Simulation summary

Within PBEsol ΔSCF on HSE06 geometries, an O atom (bonded to 2 Si at 1.61 to 1.62 Å with an angle of 156°; 4.1 Å from the defect's centre; 0.3 Å into the amorphous SiO2 from the interface) at a Si vacancy with added 3 H (charge +1; 3.3 Å into the Si from the interface) in a stack of SiO2 on Si(001) (model 3) (remark: atoms' shifts narrowly missed their lab check; one small model of the interface; a final state kept from drawing electrons into an empty level) is found to have an O 1s binding energy shift relative to the average inside the defect-free amorphous SiO2 of -0.78 eV, an O 1s core-level shift in the initial-state approximation, relative to the average for atoms inside the amorphous SiO2 in the absence of the defect of 0.10 eV and a screening contribution to the O 1s binding-energy shift with respect to the average inside the a-SiO2 without the defect of -0.88 eV.
Within r²SCAN ΔSCF on r²SCAN+rVV10 geometries, a Si atom (bonded to 4 F, and to O of the surface) of intact adsorbed SiF4 on hydroxylated (0001) slab of wurtzite ZnO (bridging OH: 5.6 nm⁻²) (surface coverage 0.92 nm⁻²) (remark: not checked against measurements; the slab has an unscreened polarization field; a bond of the surface opens) is found to have a Si 2p3/2 binding energy shift relative to Si bonded to 4 F in gas-phase SiF4 of -4.61 eV, an initial-state Si 2p3/2 chemical shift referenced to Si bonded to 4 F atoms in the free SiF4 molecule of -2.56 eV and a core-hole screening part of the Si 2p3/2 CLS relative to Si coordinated to 4 F in an isolated SiF4 molecule of -2.05 eV.
An O atom (neighbours Ga at 1.81 Å (which has 3 O), Zn at 1.95 Å (4 O), In at 2.08 Å (6 O); 3.07 Å from the defect) at an O vacancy holding one H (charge 0; as H on metal; the missing O was bonded to 2 Ga and 1 Zn; nearest metals Ga at 1.7 Å, Ga at 1.8 Å, Zn at 2.0 Å, Zn at 3.8 Å and In at 3.8 Å) in InGaZnO4 in the amorphous state was studied in r²SCAN (remark: not checked against measurements; a learned potential made the glass; it may ionize in a larger cell; this form is never the stable one in HSE06), where its ¹⁷O Fermi contact term equals -30.3 MHz, its ¹⁷O HFC tensor principal value of least magnitude equals -22.1 MHz, its ¹⁷O hyperfine principal value (intermediate in magnitude) equals -22.5 MHz and its principal ¹⁷O hyperfine coupling constant of largest magnitude equals -46.3 MHz.
HCOOH adsorbed on the Rh (100) facet was studied in rev-vdW-DF2 (remark: this method missed its lab check on binding energies), where its adsorption free energy in the harmonic approximation at 200 °C and 10 Pa equals 0.38 eV, its adsorption free energy in the harmonic approximation at 300 °C and 10 Pa equals 0.62 eV and its adsorption free energy in the harmonic approximation at 400 °C and 10 Pa equals 0.86 eV.
Within rev-vdW-DF2, gaseous Cu(tmeda)(C6F12O3) (C6F12O3 has SMILES [O-]C(OC([O-])(C(F)(F)F)C(F)(F)F)(C(F)(F)F)C(F)(F)F) (derived from the crystal (space group P1, 2 formula units per primitive cell)) is found to have a dipole moment magnitude of 14.26 D, a mean bond length ⟨d(Cu–O)⟩ of 1.898 Å and a mean bond length ⟨d(Cu–N)⟩ of 2.058 Å.
Within r²SCAN, Be on the Zr site in rocksalt ZrN (remark: not checked against measurements) is found to have a lowest eigenvalue of the elastic dipole tensor (positive for lattice expansion) of -8.5 eV, an intermediate eigenvalue of the elastic dipole tensor (positive for lattice expansion) of -8.5 eV and a largest principal value of the elastic dipole tensor (positive for lattice expansion) of -1.9 eV.
Within transition-state theory on r²SCAN+rVV10, a single Pt adatom at an A step (with a square microfacet) of Cu(111) (remark: this method missed its lab check on barriers; the adatom is metastable, as it's lower once it enters or rearranges the surface) is found to have a hopping rate per path along the step edge, at its foot, at 25 °C of 4000 s⁻¹, a hopping rate per path along the step edge, at its foot, at 100 °C of 240000 s⁻¹, a hopping rate per path along the step edge, at its foot, at 250 °C of 2.5e+07 s⁻¹ and a hopping rate per path along the step edge, at its foot, at 400 °C of 3.3e+08 s⁻¹.
Within optB88-vdW//rev-vdW-DF2, NH adsorbed on Ir(100) (A = 1.19 nm²) is found to have an E_f per adsorbate at 0.8 nm⁻² (average, referenced to NH3(g) and H2(g)) of -0.25 eV, an E_f per adsorbate at 3.4 nm⁻² (average, referenced to NH3(g) and H2(g)) of -0.22 eV, an E_f per adsorbate at 5.0 nm⁻² (average, referenced to NH3(g) and H2(g)) of -0.03 eV, an E_f per adsorbate at 6.7 nm⁻² (average, referenced to NH3(g) and H2(g)) of 0.06 eV, an E_f per adsorbate at 8.4 nm⁻² (average, referenced to NH3(g) and H2(g)) of 0.10 eV and an E_f per adsorbate at 10.1 nm⁻² (average, referenced to NH3(g) and H2(g)) of 0.15 eV.
SiH3N(CH3)2 adsorbed on Si-terminated NiSi2(111) precovered with 3.5 N(CH3)2 per nm² (1.15 nm² cell) was studied in r²SCAN+rVV10//rev-vdW-DF2 (remark: the same calculation in rev-vdW-DF2 missed its lab check on clean surfaces; it binds differently on the clean surface), where its change in adsorbate binding energy from the clean surface (positive = weakened, negative = strengthened) equals 0.57 eV.
Within binary-encounter-Bethe (BEB) theory on G0W0 levels//ωB97X-D3(BJ), gaseous nPr (name: propyl radical) (remark: not checked against measurements) is found to have an electron energy at the peak of the ionisation cross section of 72 eV.
Within PBEsol, the band of the bend of OH bonded to Si (5 modes per cell) at the reacting site before the step O-H* + SiMe3(NMe2) → O-SiMe3* + HNMe2 on OH/Si(111) at 1 ML coverage (one OH atop each surface Si) (simulation cell of 1.2 nm²) (remark: an idealized termination) is found to have a mean harmonic wavenumber weighted by IR intensity of 905 1/cm.
An O atom (bonded to 2 In and 1 Ga at 1.83 to 2.35 Å) in amorphous mixed oxide of indium, gallium and zinc in the atomic proportions 3:1:1 (defect-free, melt-quenched sample 7) was studied in LAK on r²SCAN geometries (remark: such values missed their lab check; a learned potential made the glass), where its ¹⁷O quadrupole coupling constant (C_Q) equals 5.40 MHz.
Within LAK on r²SCAN geometries, ZnTe (F-43m) with I replacing 3.12% of the Te atoms (5.6×10²⁰ cm⁻³) (periodic impurity array (q = 0), undoped r2SCAN+rVV10 latt. params., w/o SOC) (remark: not checked against measurements) is found to have a dopant-induced VB edge shift (host-core reference) of -0.060 eV, a spectral weight PKm(k) of the valence band edge state of 98 %, a proportion of the VBM wavefunction residing on I of 1.0 %, a change in CBM energy due to doping, with the host atom cores as reference of -0.074 eV, a band-unfolding weight of the CBM state of 95 % and an I share of the CB edge of 2.1 %.
Within HSE06 on r²SCAN geometries, an O atom (bonded to 3 In and 1 Zn; 3.65 Å from the defect) at an O vacancy holding two H (charge +2; as one H on metal and a hydroxyl; the missing O was bonded to 1 In and 2 Zn; nearest metals Zn at 1.7 Å, In at 2.1 Å, Zn at 2.5 Å, In at 3.4 Å and In at 3.5 Å) in amorphous ternary oxide containing indium and zinc in a mole ratio of 2 to 1 (remark: such values missed their lab check; a learned potential made the glass) is found to have a ¹⁷O quadrupole coupling constant (C_Q) of 1.17 MHz.
Within rev-vdW-DF2, a bilayer of H-WSTe (S-W-Te from the bottom) in AbA BaB stacking (sites lettered from the bottom, anions in capitals) (remark: not checked against measurements; rough, as the gap is nearly or fully closed) is found to have an electrostatic potential step Δφ across the slab (vacuum above minus below) of 2597.1 mV, an interlayer shear frequency ωS in the rigid-layer model of 16.2 1/cm and a LB mode frequency (rigid-layer approximation) of 27.5 1/cm.
the aqueous conversion of [Hg(NH2OH)2(H2O)3]²⁺ (distorted square pyramidal, singlet, ligand bound by 2 amine N, protonated at O on N ×2) to [Hg(NH2OH)2(H2O)]²⁺ (T-shaped, singlet, ligand bound by 2 amine N, protonated at O on N ×2) (balanced by liquid water; ligand, in any protonation state: hydroxylamine) was studied in PBE0-D3(BJ)/SMD//B3LYP-D4 with no outer waters (remark: not checked against measurements), where its ΔG° at 25 °C equals 13.5 kJ/mol.
Sn on Ge's site next to interstitial H in zinc-blende SiGe (F-43m) (an ordered alloy, charge 0, spin 1/2, about C3v symmetry, nucleus: Sn with 4 Si at 2.55 to 2.85 Å, part of the defect and with the most spin) was studied in HSE06 (remark: this charge is never the stable one; sensitive to the k-mesh; rough, as it's sensitive to the k-mesh; the isotropic part lacks core polarization), where its a_iso(¹¹⁹Sn) equals -1505 MHz and its A_dip(¹¹⁹Sn) (A∥ = A_iso + 2A_dip) equals -261 MHz.
Within r²SCAN+rVV10//rev-vdW-DF2, the reaction Al(Me-amd)I* → Al(Me-amd)* + I* on Al/Cu-terminated η2-CuAl(001) (axes b < c < a) (Me-amd: N,N'-dimethylacetamidinate) (remark: the same calculation in rev-vdW-DF2 missed its lab check; the saddle has no imaginary mode on a rigid slab; the top lies below the separated reactants or products) is found to have a barrier height from the adsorbed reactant to the transition state of 0.80 eV.
The Na-N pair (Na_i–N_O) in alpha-quartz SiO2 (charge -1, spin 1/2, about C1 symmetry, nucleus: Si with 4 O at 1.66 to 1.76 Å, with the most spin) was studied in DD-PBE0 on HSE06 geometries (remark: this charge is never the stable one), where its atomic spin population (Voronoi partitioning) equals 0.470 electrons.
Within r²SCAN+rVV10, a Si atom (in SiH3; bonded to 3 H, and to Ge of the surface) of reacted SiH3Cl (split into SiH3 (on Ge) and Cl (on Ge)) on bare Ge(100) in the p(2×2) buckled-dimer reconstruction (surface coverage 0.78 nm⁻²) (remark: other products may be lower) is found to have a smallest bond length d(Si–H) of 1.48 Å, a d_max(Si–H) of 1.49 Å, a Si–Ge bond length to the surface of 2.37 Å and a height above the topmost non-hydrogen atom of the adsorbate-free surface of 1.8 Å.
Within PBEsol on HSE06 geometries, Se on P's site next to a vacancy of P in zinc-blende InP (F-43m) (charge +1, spin 1/2, about C1 symmetry, nucleus: In with 3 P at 2.56 to 2.62 Å and 1 In at 3.29 Å, 4.1 Å from the atom with the most spin) (remark: this charge is never the stable one) is found to have an atomic spin population (Voronoi partitioning) of 0.149 electrons.
Within harmonic transition-state theory on RPBE//rev-vdW-DF2, NiCl2* + Si* → NiCl* + SiCl* on Ni(111) (remark: the saddle is only one stage's, and another may be higher; a lower minimum lies just before the saddle; DFT didn't follow the whole path) is found to have a log₁₀(k1/s⁻¹), forward step, per site with θ = 1 for each adsorbed reactant, T = 200 °C of 12.0, a log₁₀(k1/s⁻¹), forward step, per site with θ = 1 for each adsorbed reactant, T = 300 °C of 12.1 and a log₁₀(k1/s⁻¹), forward step, per site with θ = 1 for each adsorbed reactant, T = 400 °C of 12.2.
Within r²SCAN on HSE06 geometries, the Y-F pair (Y_Hf–F_O) in monoclinic HfO2 (charge -1, spin 1/2, on the O site with 3 Hf at a mean 2.08 Å, about C1 symmetry, nucleus: Hf with 7 O at 2.04 to 2.26 Å, 5.65 Å from the atom with the most spin) is found to have an atomic spin population (Voronoi partitioning) of 0.013 electrons.
the reaction Ru(tmm)(CO)3* → Ru(CH2C(CH)CH2)(CO)3* + H* on Al-terminated RuAl(100) precovered with 3.1 CH3CH(CH2)CH3 per nm² (1.61 nm² cell, tmm: trimethylenemethane) was studied in optB88-vdW//rev-vdW-DF2 (remark: the same calculation in rev-vdW-DF2 missed its lab check on clean surfaces' barriers), where its barrier height from the adsorbed reactant to the transition state equals 1.37 eV, its transition-state level on the energy profile, with the gas-phase reactant as zero equals 0.00 eV and its change in transition-state energy from the clean surface, with both energies relative to the gas equals 0.37 eV.